{"formula": "InAlGaScO6", "sg": "R3", "case": "-1.5% strain applied along the [0001] axis", "xc": "LDA", "unit-cell parameter a [Å]": 5.133, "c-axis lattice parameter [Å]": 13.39, "D_calc [g/cm³]": 5.745, "mean distance to the closest neighbouring atom [Å]": 1.941, "shortest O–X distance (X in the first shell) [Å]": 1.897, "longest O bond length in the first coordination shell [Å]": 2.271}